Computed values

[LAK] Cu4Zn2SiGeS8 [Amm2]: hole mass (harmonic mean over directions) = 0.608 m_e